amorphous InGaZnO4 (a-InGaZnO4), Zn atom (bonded to 4 O; 3.74 Å from the defect) at an O vacancy holding one H (charge -1; as H on metal; the missing O was bonded to 1 Ga and 2 Zn; nearest metals Zn at 1.9 Å, Ga at 2.0 Å, Zn at 2.1 Å, Ga at 2.6 Å and Zn at 2.9 Å)
functional: DFT (r2SCAN)
remark: not checked against measurements; a learned potential made the glass; metals trap two of the electrons, and in HSE06 such forms are almost never as stable as charge +1; includes a lasting rearrangement of the glass; without the cell's charged background, about 0.2 eV higher per unit of positive charge; with the core hole its sign may differ
initial-state Zn 1s core-level binding energy shift relative to the Zn average in the defect-free film: 0.20 eV
Zn 1s BE shift (initial state only, same atom, defective minus pristine): 0.19 eV